MACE-MPA-0+D3(BJ) (machine-learned potential) gives BaSrZrTiO₆ (Pmm2, no. 25) (remark: doubtful: the cell and its end members may not have kept one structure) an energy of mixing from Ba2ZrTiO6 and Sr2ZrTiO6 in the P4mm structure of 3.661 meV/atom.